Calculated properties

Al,Ta co-doped antipolar orthorhombic Pbca ZrO2 with 6.25% Al and 6.25% Ta on the cation sites, 0 GPa, Zr28Al2Ta2O64 quasirandom supercell, single configuration; r2SCAN+rVV10 (remark: not checked against measurements); energy relative to the polar o-phase (Pca2_1): 7.5 meV per formula unit
antipolar orthorhombic (Pbca) ZrO2 with Pb on 9.38% of the cation sites and compensating vacancies on 4.69% of the O sites, stress-free, one quasi-random Zr29Pb3O61 cell; HSE06 on r2SCAN+rVV10 geometries (remark: not checked against measurements); energy relative to the polar o-phase (Pca2_1): -0.5 meV per formula unit
non-polar orthorhombic (Pbcn) HfO2 with La on 3.12% of the cation sites and Nb on 3.12% of the cation sites, stress-free, one quasi-random Hf30LaNbO64 cell; PBEsol (remark: not checked against measurements); energy relative to the polar o-phase (Pca2_1): 53.7 meV per formula unit
manganese-doped Hf0.5Zr0.5O2, monoclinic P21/c polymorph, 3.12% cation-site substitution, 1.56% of O sites vacant as compensation, 0 GPa, Zr16Hf15MnO63 quasirandom supercell, single configuration; HSE06 on r2SCAN+rVV10 geometries (remark: not checked against measurements); energy relative to the polar o-phase (Pca2_1): -65.0 meV per formula unit
Hf0.5Zr0.5O2, tetragonal, S.G. P42/nmc, 12.5% of cation sites occupied by Sn, 0 GPa, Hf14Zr14Sn4O64 quasirandom supercell, single configuration; HSE06 on r2SCAN+rVV10 geometries (remark: the same calculation in r2SCAN+rVV10 missed its lab check); energy relative to the polar o-phase (Pca2_1): 37.1 meV per formula unit
monoclinic (P21/c) ZrO2 with Y on 6.25% of the cation sites, Ge on 3.12% of the cation sites and compensating vacancies on 1.56% of the O sites, stress-free, one quasi-random Zr29Y2GeO63 cell; r2SCAN (remark: not checked against measurements); energy relative to the polar o-phase (Pca2_1): -36.5 meV per formula unit
monoclinic (P21/c) Hf0.5Zr0.5O2 with Lu on 3.12% of the cation sites and Ta on 3.12% of the cation sites, stress-free, one quasi-random Hf15Zr15LuTaO64 cell; r2SCAN+rVV10 (remark: not checked against measurements); energy relative to the polar o-phase (Pca2_1): -37.2 meV per formula unit
antipolar o-Hf0.5Zr0.5O2 (Pbca) with 12.5% Y cation substitution compensated by 3.12% vacancies on the O sublattice, 0 GPa, Hf14Zr14Y4O62 quasirandom supercell, single configuration; LDA (remark: not checked against measurements); energy relative to the polar o-phase (Pca2_1): -0.6 meV per formula unit
antipolar orthorhombic Pbca HfO2 with a carbon cation fraction of 3.12%, 0 GPa, Hf31CO64 quasirandom supercell, single configuration; PBEsol (remark: not checked against measurements); energy relative to the polar o-phase (Pca2_1): -12.8 meV per formula unit
erbium-doped Hf0.5Zr0.5O2, monoclinic P21/c polymorph, 6.25% cation-site substitution, 1.56% of O sites vacant as compensation, 0 GPa, Hf15Zr15Er2O63 quasirandom supercell, single configuration; r2SCAN+rVV10 (remark: not checked against measurements); energy relative to the polar o-phase (Pca2_1): -29.5 meV per formula unit
non-polar orthorhombic HfO2 (space group Pbcn) doped with 6.25 cat.% Sn, 0 GPa, Hf30Sn2O64 quasirandom supercell, single configuration; LDA (remark: not checked against measurements); energy relative to the polar o-phase (Pca2_1): 98.6 meV per formula unit
antipolar orthorhombic (Pbca) HfO2 with Zr on 25% of the cation sites, with the dopants filling adjacent cation planes in turn, normal to the polar phase's c axis, Hf24Zr8O64 cell at its equilibrium lattice parameters; LDA (remark: not checked against measurements); energy relative to the polar o-phase (Pca2_1): -17.2 meV per formula unit
monoclinic (P21/c) ZrO2 with Sn on 3.12% of the cation sites, stress-free, one quasi-random Zr31SnO64 cell; r2SCAN+rVV10 (remark: not checked against measurements); energy relative to the polar o-phase (Pca2_1): -31.9 meV per formula unit
HfO2:Y,Gd (P21/c monoclinic), Y on 3.12% and Gd on 3.12% of cation sites, compensating vacancies on 1.56% of O sites, 0 GPa, Hf30YGdO63 quasirandom supercell, single configuration; PBEsol (remark: not checked against measurements); energy relative to the polar o-phase (Pca2_1): -47.0 meV per formula unit
monoclinic (P21/c) Hf0.5Zr0.5O2 with La on 3.12% of the cation sites, Al on 3.12% of the cation sites and compensating vacancies on 1.56% of the O sites, stress-free, one quasi-random Hf15Zr15LaAlO63 cell; r2SCAN (remark: not checked against measurements); energy relative to the polar o-phase (Pca2_1): -38.4 meV per formula unit
nonpolar orthorhombic Pbcn HfO2 co-doped with 6.25 cat.% Gd and 3.12 cat.% Ti and charge-compensated by vacancies on 1.56% of the oxygen sites, 0 GPa, Hf29Gd2TiO63 quasirandom supercell, single configuration; PBEsol (remark: not checked against measurements); energy relative to the polar o-phase (Pca2_1): 77.5 meV per formula unit
HfO2 in the tetragonal P42/nmc structure with Sm replacing 18.8% of the cations, charge-balanced by vacancies on 4.69% of the O sites, 0 GPa, Hf26Sm6O61 quasirandom supercell, single configuration; r2SCAN+rVV10 (remark: this method missed its lab check; the polar phase is strongly distorted; the tetragonal cell is distorted, and is tetragonal only on average; nearer to cubic than to tetragonal); energy relative to the polar o-phase (Pca2_1): -71.0 meV per formula unit
P21/c monoclinic phase of Hf0.5Zr0.5O2 with Al dopants on 12.5% of cation sites and Nb co-dopants on 12.5%, 0 GPa, Hf12Zr12Al4Nb4O64 quasirandom supercell, single configuration; r2SCAN (remark: not checked against measurements); energy relative to the polar o-phase (Pca2_1): -53.5 meV per formula unit
monoclinic (P21/c) Hf0.5Zr0.5O2 with Y on 6.25% of the cation sites, Gd on 6.25% of the cation sites and compensating vacancies on 3.12% of the O sites, stress-free, one quasi-random Hf14Zr14Y2Gd2O62 cell; PBEsol (remark: not checked against measurements); energy relative to the polar o-phase (Pca2_1): -28.7 meV per formula unit
antipolar orthorhombic Pbca HfO2 with a cerium cation fraction of 6.25%, 0 GPa, Hf30Ce2O64 quasirandom supercell, single configuration; HSE06 on r2SCAN+rVV10 geometries (remark: not checked against measurements); energy relative to the polar o-phase (Pca2_1): -9.1 meV per formula unit
Ga/Ta co-doped orthorhombic Pbcn Hf0.5Zr0.5O2 with 3.12% Ga and 3.12% Ta on the cation sites, 0 GPa, Hf15Zr15GaTaO64 quasirandom supercell, single configuration; HSE06 on r2SCAN+rVV10 geometries (remark: not checked against measurements); energy relative to the polar o-phase (Pca2_1): 2.4 meV per formula unit
tetragonal (P42/nmc) Hf0.5Zr0.5O2 with Gd on 12.5% of the cation sites and compensating vacancies on 3.12% of the O sites, stress-free, one quasi-random Hf14Zr14Gd4O62 cell; PBEsol (remark: the same calculation in r2SCAN+rVV10 missed its lab check; the tetragonal cell is distorted, and is tetragonal only on average; nearer to cubic than to tetragonal); energy relative to the polar o-phase (Pca2_1): -24.4 meV per formula unit
antipolar o-ZrO2 (Pbca) with 9.38% Mn cation substitution compensated by 4.69% vacancies on the O sublattice, 0 GPa, Zr29Mn3O61 quasirandom supercell, single configuration; r2SCAN+rVV10 (remark: not checked against measurements; a more distorted form of the stress-free polar phase is lower); energy relative to the polar o-phase (Pca2_1): -12.7 meV per formula unit
tetragonal P42/nmc ZrO2 co-doped with Ta on 3.12% of cation sites and N on 1.56% of anion sites, 0 GPa, Zr31TaO63N quasirandom supercell, single configuration; HSE06 on r2SCAN+rVV10 geometries (remark: the same calculation in r2SCAN+rVV10 missed its lab check); energy relative to the polar o-phase (Pca2_1): 33.3 meV per formula unit
antipolar orthorhombic (Pbca) ZrO2 with La on 6.25% of the cation sites and compensating vacancies on 1.56% of the O sites, with the dopants filling adjacent cation planes in turn, normal to the polar phase's c axis, Zr30La2O63 cell at its equilibrium lattice parameters; PBEsol (remark: not checked against measurements); energy relative to the polar o-phase (Pca2_1): -9.8 meV per formula unit
vacancy-compensated antipolar Pbca-Hf0.5Zr0.5O2 (6.25 cation% Gd, 3.12 cation% Si, 1.56% of O sites vacant), 0 GPa, Zr15Hf14Gd2SiO63 quasirandom supercell, single configuration; HSE06 on r2SCAN+rVV10 geometries (remark: not checked against measurements); energy relative to the polar o-phase (Pca2_1): 0.5 meV per formula unit
monoclinic (P21/c) ZrO2 with Lu on 12.5% of the cation sites and Ta on 12.5% of the cation sites, stress-free, one quasi-random Zr24Lu4Ta4O64 cell; LDA (remark: not checked against measurements); energy relative to the polar o-phase (Pca2_1): -31.1 meV per formula unit
tetragonal (P42/nmc) Hf0.5Zr0.5O2 co-doped with Gd on 6.25% and Ga on 6.25% of the cation sites, with compensating vacancies on 3.12% of the O sites, 0 GPa, Hf14Zr14Gd2Ga2O62 quasirandom supercell, single configuration; r2SCAN (remark: the same calculation in r2SCAN+rVV10 missed its lab check); energy relative to the polar o-phase (Pca2_1): -16.2 meV per formula unit
tetragonal polymorph of Hf0.5Zr0.5O2 (P42/nmc) with 12.5% of its cation sites taken by Lu and 12.5% by Nb, 0 GPa, Hf12Zr12Lu4Nb4O64 quasirandom supercell, single configuration; PBEsol (remark: the same calculation in r2SCAN+rVV10 missed its lab check); energy relative to the polar o-phase (Pca2_1): 10.8 meV per formula unit
HfO2 in the antipolar Pbca phase with W substituting on 12.5% of cation sites and cation vacancies on 6.25% of cation sites compensating the charge, 0 GPa, Hf26W4O64 quasirandom supercell, single configuration; PBEsol (remark: not checked against measurements); energy relative to the polar o-phase (Pca2_1): -0.3 meV per formula unit
non-polar orthorhombic (Pbcn) HfO2 with Y on 12.5% of the cation sites and F on 6.25% of the anion sites, stress-free, one quasi-random Hf28Y4O60F4 cell; HSE06 on r2SCAN+rVV10 geometries (remark: not checked against measurements); energy relative to the polar o-phase (Pca2_1): 15.2 meV per formula unit
monoclinic (P21/c) ZrO2 with Mo on 12.5% of the cation sites and compensating vacancies on 6.25% of the cation sites, stress-free, one quasi-random Zr26Mo4O64 cell; HSE06 on r2SCAN+rVV10 geometries (remark: not checked against measurements); energy relative to the polar o-phase (Pca2_1): -56.2 meV per formula unit